According to scalar-relativistic Hartree-Fock, a single gas-phase pair of neutral Al and Hg atoms (zero of energy at infinitely separated atoms, lowest electronic state obtained) (remark: not checked against measurements) has an interatomic potential at 2 Å of 2.818 eV, an interatomic potential at 2.2 Å of 1.380 eV, an interatomic potential at 2.4 Å of 0.692 eV and an interatomic potential at 2.6 Å of 0.358 eV.
According to PBEsol, the Cr_Ru-v_Ru associate in hexagonal close-packed ruthenium metal (ground-state configuration along the migration path) (remark: a rival form or path lies close; this method missed its lab check) has a defect relaxation volume of -5.9 Å^3.
At the r2SCAN with a full core hole level, an O atom (of a hydroxyl; neighbours Ga at 1.90 Å (which has 4 O), In at 2.29 Å (5 O); H at 0.985 Å; 0.98 Å from the defect) at interstitial H (charge +1; as a hydroxyl; nearest metals Ga at 2.4 Å, Zn at 2.5 Å, In at 2.7 Å, Ga at 2.8 Å and In at 3.1 Å) in am-InGaZnO4 (broadened by 1 eV, energy scale aligned to the experimental peak of ZnO) (remark: such values missed their lab check; a learned potential made the glass) shows an O K-edge absorption onset at a cross section of 0.25 Mb of 533.31 eV, an O K-edge absorption centroid position in the 528–548 eV window of 539.31 eV, an energy position of peak 1 of 2 in the O K-edge X-ray absorption near-edge structure of 534.7 eV and an O K-edge photoabsorption peak location (no. 2 of 2) of 538.5 eV.
According to transition-state theory with Eckart tunneling on CCSD(T)//ωB97X-D3(BJ), the gas-phase abstraction Zn(CH3)2 + CH3 → Zn(CH2)(CH3) + CH4 (remark: this method's rates of abstraction were about tenfold off measurements; its basis overbinds saddles with such heavy atoms, so the barrier is probably too low) has a log₁₀ of the rate coefficient in cm³ molecule⁻¹ s⁻¹ at 100 °C in the high-pressure limit of -18.8, a log₁₀ of the rate coefficient in cm³ molecule⁻¹ s⁻¹ at 200 °C in the high-pressure limit of -17.6, a log₁₀ of the rate coefficient in cm³ molecule⁻¹ s⁻¹ at 300 °C in the high-pressure limit of -16.7 and a log₁₀ of the rate coefficient in cm³ molecule⁻¹ s⁻¹ at 400 °C in the high-pressure limit of -16.0.
According to r2SCAN+rVV10, HfCl4 adsorbed on a full inhibitor layer of iodoethane (bound by EtI → C2H4* + I* + ½ H2; 2.7 per nm²), less one molecule per cell, on bare W(110) surface (slab cell with a surface area of 1.48 nm²) (remark: the inhibitors move aside, over an unknown barrier; the reference layer relaxed to a lower form) has a d_min(Cl_molecule–W_surface) of 2.56 Å, a d_min(Hf_molecule–W_surface) of 2.80 Å, a height of the precursor Hf atom above the topmost heavy atom of the undisturbed layer of 0.2 Å and a net QTAIM (Bader) charge of the adsorbed species of -0.65 e.
According to optB88-vdW//rev-vdW-DF2, the Al(C2H5)2I* fragmentation step giving Al(C2H5)I* + C2H5* on a θ-CuAl2(001) slab terminated by Al (remark: this method puts whole depositions too far uphill) has a ΔE of reaction with adsorbates at infinite separation of -0.22 eV.
According to transition-state theory on HSE06-D3(BJ)//r2SCAN+rVV10, the reaction N-H* + Si2Cl6 → N-SiCl3* + SiHCl3 on a-Si3N4 with an areal density of 4.3 per nm² for NH2 and 4.3 per nm² for NH (1.16 nm² surface unit cell, gas-phase pressure of 10 Pa) (remark: r2SCAN+rVV10 missed its lab check on sticking probabilities; a higher saddle may lie on the way; includes a surface proton's move; its edge-sharing tetrahedra may be unusually reactive; one patch of a glass that a learned potential made; the slab has a lower form; with estimated vibrations) has a log10(r_net / s⁻¹) per site at 150 °C, competing reactions neglected of 2.8, a log10(r_net / s⁻¹) per site at 250 °C, competing reactions neglected of 3.5, a log10(r_net / s⁻¹) per site at 350 °C, competing reactions neglected of 2.7 and a log10(r_net / s⁻¹) per site at 450 °C, competing reactions neglected of 2.1.
At the ωB97M-V/SMD//B3LYP-D4 level, the third transition state in the aqueous cleavage of the Si-C bond of SiF3-CH3 (a cluster model of a low-k organosilicate) by NH2O⁻ (3 further explicit waters, etchant at 1 mol/L, associative path; at this point: Si-C breaks and H transfer) shows a Si-C WBO (bond to leaving group) of 0.35, an IAO charge on the central Si atom of 1.89 e and a leaving C atom charge (IAO) of -0.92 e.
According to B2GP-PLYP-D3(BJ)//ωB97X-D3(BJ), the gas-phase dissociative electron attachment e⁻ + SnMe3(OMe) → SnMe3⁻ + OCH3 (remark: not checked against measurements) has a thermochemical onset at 0 K of 1.97 eV.
At the RPBE//rev-vdW-DF2 level, the elementary step Ir(acac)2* + O* → Ir(CH3C(O)CC(CH3)O)(acac)* + OH* over Ir(111) (acac: acetylacetonate) (remark: the barrier may be too low, as DFT didn't follow the whole path) shows a barrier height from the separately adsorbed reactants of 1.84 eV.
According to HSE06, Co_Ga in alpha-gallium(III) nitride (charge -1, spin 3/2, about C3v symmetry, nucleus: Co with 4 N at 2.02 to 2.03 Å, part of the defect and with the most spin) (remark: transition-metal guests' couplings missed their lab check; the orbital term is left out, and may be large) has a ⁵⁹Co HFC principal value Aii of least magnitude of -116 MHz, an intermediate-magnitude principal value of the ⁵⁹Co hyperfine tensor of -116 MHz, a principal value of A(⁵⁹Co) with the largest absolute value of -123 MHz and a core contribution to the ⁵⁹Co Fermi-contact hyperfine constant of -218 MHz.
According to HSE06 on r2SCAN geometries, an O atom (bonded to 2 Ga and 1 Zn; 3.01 Å from the defect) at an O vacancy (charge +2; the missing O was bonded to 1 In, 2 Ga and 1 Zn; nearest metals Zn at 2.3 Å, In at 2.6 Å, Ga at 2.8 Å, Ga at 2.9 Å and Ga at 3.1 Å) in a-InGaZnO (In:Ga:Zn = 1:3:6) (remark: such values missed their lab check; a learned potential made the glass) has an oxygen-17 quadrupolar coupling C_Q of 5.51 MHz.